In the lab, bulk TiO2 (anatase, I41/amd) shows a band gap of 3.2 eV. According to r2SCAN+rVV10, the (110) surface of anatase (TiO$_{2}$) (9.3 Å film) has a calculated E$_{g}$ of 2.64 eV. At the revPBE+D3(BJ) level, trigonal ordered In$_{0.5}$Ga$_{0.5}$Se (P-3m1, No. 164) shows a hole conductivity effective mass (directional harmonic mean) of 0.169 m₀.